Simulation summary

With r2SCAN+rVV10, we obtain for Al_Mo–V_S complex in free-standing monolayer 2H-MoS₂ (remark: such values missed their lab check) a (0/+) level relative to the valence band maximum of 0.02 eV, a donor ionization energy (0/+) of 1.75 eV, a (+1/0) transition level referenced to vacuum of -6.14 eV, an acceptor ionization energy (-/0) of 0.96 eV, a (-/0) level's depth below the conduction band minimum of 0.81 eV and a (0/-1) transition level referenced to vacuum of -5.20 eV.
With DD-r2SCAN, we obtain for Al on C's site in 4H-SiC (P63mc) (on the quasi-cubic site of C, net spin 2 μB at charge +3 and 1 μB at charge +2) (remark: the spin is unsure; the same atoms are lower as another defect) a (2+/3+) level relative to the valence band maximum of 0.81 eV and a (2+/3+) level's depth below the conduction band minimum of 2.69 eV.
With HSE06 hybrid DFT, we obtain for As on Ga's site next to Zn on Ga's site in zinc-blende GaAs (F-43m) (in its lowest form at each charge) a (0/+) level relative to the valence band maximum of 0.73 eV, a pressure coefficient of the (+1/0) transition level relative to the valence band maximum of 16 meV/GPa and a shift per unit pressure of the (+1/0) trap depth measured from the conduction band edge, EC − ET of 101 meV/GPa.
With r2SCAN meta-GGA, we obtain for a substitutional nitrogen impurity (N_O) in an amorphous oxide of In and Zn in the atomic ratio 1:2 (O site, original bond lengths Zn–O 1.94 Å, In–O 2.17 Å, In–O 2.17 Å, Zn–O 2.32 Å) (remark: a learned potential made the glass; not checked against measurements, and a related check on crystals missed; one site in one model; includes a lasting rearrangement of the glass) a (-/+) level relative to the valence band maximum of 0.54 eV.
With HSE06 hybrid DFT, we obtain for Sb on Si's site next to Zn on Si's site in diamond cubic Si (Fd-3m) (in its lowest form at each charge) an acceptor ionization energy (-/0) of 0.31 eV, a pressure coefficient of the (0/-1) transition level relative to the valence band maximum of -4 meV/GPa and a shift per unit pressure of the (0/-1) trap depth measured from the conduction band edge, EC − ET of -13 meV/GPa.
With r2SCAN with HSE06 band edges, we obtain for Pt on Al's site in GaAl3P4 (P-43m) (an ordered alloy) (remark: spin-orbit coupling matters here, and is left out; less sure for a partly filled d or f shell; a charge may not be stable) a (+/2+) level relative to the valence band maximum of 0.19 eV, a (+/2+) level's depth below the conduction band minimum of 2.12 eV, a (2-/-) level relative to the valence band maximum of 2.04 eV and a (2-/-) level's depth below the conduction band minimum of 0.26 eV.
With DD-r2SCAN, we obtain for F on O's site next to F on O's site in α-quartz GeO2 (P3121) (in its lowest form at each charge) (remark: the pair may not be bound; its two charges lie on unlike sites or axes; not checked against measurements) a (2-/0) level relative to the valence band maximum of 6.76 eV, a pressure coefficient of the (0/-2) transition level relative to the valence band maximum of -20 meV/GPa and a shift per unit pressure of the (0/-2) trap depth measured from the conduction band edge, EC − ET of 68 meV/GPa.
With HSE06 hybrid DFT, we obtain for a substitutional Li impurity at the Ca site in cubic CaF₂ (remark: the carriers may be the host's own; a charge may not be stable; the host's gap may be too narrow; not checked against measurements) a (0/+) level relative to the valence band maximum of 0.91 eV.
With DD-RSH-CAM, we obtain for interstitial Ar in ScAl7N8 (Cm) (an ordered alloy) (remark: the carriers may be the host's own; a lower state may be missing; a charge may not be stable; not converged with the cell's size; this method missed its lab check) a (0/+) level relative to the valence band maximum of 2.36 eV and a donor ionization energy (0/+) of 3.64 eV.
Calculations on interstitial Ar in zinc-blende ZnSe with HSE06 hybrid DFT (remark: the carriers may be the host's own; a lower state may be missing; the host's gap may be too narrow; this method missed its lab check) yield a (0/2+) level relative to the valence band maximum of 0.67 eV and a (0/2+) level's depth below the conduction band minimum of 1.75 eV.
With HSE06 + a hydrogenic model with r2SCAN's band mass, we obtain for a substitutional Br impurity at the Te site in rhombohedral Sb₂Te₃ (substitutional site 3a, coordination number 6 with Sb ligands, mean bond length at the site 3.17 Å) (remark: an unsure finite-size correction; spin-orbit coupling matters here, and is left out; this method missed its lab check) a (0/+) level relative to the valence band maximum of 0.47 eV and a donor ionization energy (0/+) of 0.00 eV.
Calculations on a substitutional Sr impurity at the Al site in w-AlN (total magnetic moment 2 μB for q = +1 and 1 μB for q = 0) with DD-r2SCAN yield a (0/+) level relative to the valence band maximum of 1.28 eV and a donor ionization energy (0/+) of 5.37 eV.
With r2SCAN+rVV10 with HSE06 band edges + a hydrogenic model with r2SCAN's band mass, we obtain for interstitial K in Al₄Sb₃As (P4̄3m, #215) (ordered phase of the alloy) (remark: a lower state may be missing; spin-orbit coupling matters here, and is left out) a (0/+) level relative to the valence band maximum of 1.40 eV and a donor ionization energy (0/+) of 0.02 eV.
Calculations on a substitutional Mo impurity at the Si site in ZrSiO₄ (I4₁/amd, #141) with r2SCAN with HSE06 band edges (remark: less sure for a partly filled d or f shell; the host's gap may be too narrow) yield a (+/2+) level relative to the valence band maximum of 3.05 eV, a (+/2+) level's depth below the conduction band minimum of 3.40 eV, a (0/+) level relative to the valence band maximum of 3.81 eV, a donor ionization energy (0/+) of 2.64 eV, an acceptor ionization energy (-/0) of 5.18 eV and a (-/0) level's depth below the conduction band minimum of 1.27 eV.
With HSE06 + a hydrogenic model with r2SCAN's band mass, we obtain for a substitutional Li impurity at the Bi site in BiSbTe₃ (P2/m, #10) (ordered phase of the alloy) (remark: an unsure finite-size correction; spin-orbit coupling matters here, and is left out; this method missed its lab check) an acceptor ionization energy (-/0) of 0.00 eV, a (-/0) level's depth below the conduction band minimum of 0.63 eV, a (2-/-) level relative to the valence band maximum of 0.00 eV and a (2-/-) level's depth below the conduction band minimum of 0.63 eV.
With r2SCAN+rVV10 with HSE06 band edges, we obtain for Mo on Pb's site in rock-salt PbSe (Fm-3m) (remark: spin-orbit coupling matters here, and is left out; less sure for a partly filled d or f shell; a charge may not be stable; this method missed its lab check) a (+/2+) level relative to the valence band maximum of 0.03 eV and a (+/2+) level's depth below the conduction band minimum of 0.69 eV.
Calculations on In on a lattice site neighboring S on a lattice site in diamond-cubic Ge (Fd3̄m, #227) (energetically preferred configuration in each charge state) with DD-r2SCAN (remark: one charge would lose its carrier to a band) yield an acceptor ionization energy (-/0) of 0.70 eV, a pressure coefficient of the (0/-1) transition level relative to the valence band maximum of -8 meV/GPa and a shift per unit pressure of the (0/-1) trap depth measured from the conduction band edge, EC − ET of 56 meV/GPa.
With HSE06 hybrid DFT, we obtain for substrate-free 1L-GaSe with one adsorbed Pt atom (remark: the same atoms are lower as another defect; a charge is only barely stable; such values missed their lab check) a (0/+) level relative to the valence band maximum of 0.11 eV, a donor ionization energy (0/+) of 2.74 eV and a (+1/0) transition level referenced to vacuum of -6.21 eV.
With HSE06 hybrid DFT, we obtain for a substitutional N impurity at the O site neighboring a Ga vacancy in monoclinic Ga₂O₃ (Ga site: 4-fold O coordination, mean distance 1.84 Å, O site: 3-fold Ga coordination, mean distance 1.87 Å, net moment 0 μB (q = +2) and 1 μB (q = +1)) (remark: one charge is never the lowest (negative U); the same atoms are lower as another defect; it has rearranged away from the named sites) a (+/2+) level relative to the valence band maximum of 2.63 eV and a (+/2+) level's depth below the conduction band minimum of 1.58 eV.
Calculations on P on Cd's site in Mg3CdTe4 (P-43m) (an ordered alloy) with DD-RSH-CAM (remark: spin-orbit coupling matters here, and is left out) yield a (+/2+) level relative to the valence band maximum of 0.52 eV, a (+/2+) level's depth below the conduction band minimum of 2.83 eV, a (2-/-) level relative to the valence band maximum of 2.43 eV, a (2-/-) level's depth below the conduction band minimum of 0.93 eV, a (3-/2-) level relative to the valence band maximum of 2.89 eV and a (3-/2-) level's depth below the conduction band minimum of 0.47 eV.
With DD-r2SCAN, we obtain for a substitutional Cl impurity at the O site neighboring a substitutional Ga impurity at the Al site in α-Al₂O₃ (energetically preferred configuration in each charge state) (remark: not checked against measurements) a (-/+) level relative to the valence band maximum of 8.10 eV, a pressure coefficient of the (+1/-1) transition level relative to the valence band maximum of 33 meV/GPa and a shift per unit pressure of the (+1/-1) trap depth measured from the conduction band edge, EC − ET of 17 meV/GPa.
Calculations on a substitutional Cd impurity at the Ga site neighboring a Ga vacancy in hexagonal GaN (μ_tot(q = 0) = 2 μB, μ_tot(q = -1) = 3 μB, q = 0 in a metastable atomic configuration) with HSE06 hybrid DFT (remark: the same atoms are lower as another defect; may be a broken-symmetry spin state; the spin is unsure) yield an acceptor ionization energy (-/0) of 1.05 eV and a (-/0) level's depth below the conduction band minimum of 2.16 eV.
Calculations on an extra In atom in amorphous Zr2Al2O7 (mean over cells' lowest sites) with DD-PBE0 on r2SCAN geometries (remark: not checked against measurements; a learned potential made the glass; charge or spin leaves the guest in some cells) yield a (0/+) level relative to the valence band maximum of 4.88 eV.
With HISS, we obtain for an Y vacancy in C-type Y₂O₃ (yttrium site having 6 oxygen neighbours, mean distance 2.28 Å, excess of spin-up over spin-down worth 1 μB at charge 0 and 0 μB at charge -1) (remark: one charge is never the lowest (negative U); this method missed its lab check) an acceptor ionization energy (-/0) of 2.55 eV and a (-/0) level's depth below the conduction band minimum of 3.87 eV.